compound; space group; theory; shear modulus of elasticity [GPa]; E [GPa]
Ba2LaW2N6; I4/mmm; r2SCAN meta-GGA; 66; 171
cubic Hf2Ni3PdAl2; Pn-3m, #224; r2SCAN meta-GGA; 41; 114